DFT (r2SCAN) run on AlN, substitutional B on the Al site next to substitutional Sc on the Al site (B_{Al}–Sc_{Al}), charge-state-specific ground-state geometry (remark: not checked against measurements) finished: relaxation volume for q = +1, E_F at the VBM = 2.7 Å³, Ω_rel for q = +1 with E_F at the conduction-band minimum = 9.4 Å³, linear strain dependence of the formation energy under in-plane biaxial tension on (001), defect charge +1, Fermi level pinned at the valence band edge = -12 meV/%, strain sensitivity of the defect formation energy under [100] uniaxial tensile stress, signed minimum over orientations (q = +1, Fermi level at VBM) = -39 meV/%, formation energy change per unit tensile strain under [100] uniaxial stress, highest value over orientations, q = +1, E_F at the valence band maximum = 65 meV/%
hybrid DFT (HSE06) run on GaN, substitutional Mn on the Ga site next to substitutional P on the N site (Mn_{Ga}–P_{N}), charge-state-specific ground-state geometry (remark: not checked against measurements) finished: relaxation volume for q = +1, E_F at the VBM = 12.7 Å³, Ω_rel for q = +1 with E_F at the conduction-band minimum = 18.8 Å³, linear strain dependence of the formation energy under in-plane biaxial tension on (001), defect charge +1, Fermi level pinned at the valence band edge = -331 meV/%, strain sensitivity of the defect formation energy under [100] uniaxial tensile stress, signed minimum over orientations (q = +1, Fermi level at VBM) = -158 meV/%, formation energy change per unit tensile strain under [100] uniaxial stress, highest value over orientations, q = +1, E_F at the valence band maximum = -89 meV/%
hybrid DFT (HSE06) run on alpha-Al2O3, substitutional Tc on the Al site (Tc_{Al}), charge-state-specific ground-state geometry (remark: not checked against measurements) finished: relaxation volume in charge state 0 = 7.6 Å³
DD-r2SCAN run on 3C-SiC, substitutional Sc on the Si site (Sc_{Si}), charge-state-specific ground-state geometry (remark: not checked against measurements) finished: relaxation volume in charge state 0 = 9.5 Å³, strain derivative of the formation energy in charge state 0 under tensile biaxial strain in the (001) plane = -187 meV/%, strain derivative of the defect formation energy for uniaxial stress along [110] (tensile strain positive), charge state 0, minimum over defect orientations = -101 meV/%, highest slope of formation energy vs. tensile strain among defect orientations, uniaxial stress along [110], charge 0 = -97 meV/%
hybrid DFT (HSE06) run on rutile SnO2, substitutional F on the O site next to substitutional In on the Sn site (F_{O}–In_{Sn}), charge-state-specific ground-state geometry (remark: not checked against measurements) finished: relaxation volume for q = +1, E_F at the VBM = 5.8 Å³, Ω_rel for q = +1 with E_F at the conduction-band minimum = 14.6 Å³
HSEsol run on monoclinic HfO2 [P2_1/c, No. 14], substitutional Nb on the Hf site next to substitutional Sc on the Hf site (Nb_{Hf}–Sc_{Hf}), charge-state-specific ground-state geometry (remark: not checked against measurements) finished: relaxation volume for q = -1, E_F at the VBM = 0.7 Å³, Ω_rel for q = -1 with E_F at the conduction-band minimum = -1.1 Å³
r2SCAN (VASP) run on GaP [F-43m], B on Ga's site at the coherent twin boundary on (111), a rotation twin, charge 0 finished: ΔV_rel at a site remote from the fault plane = -20.9 Å³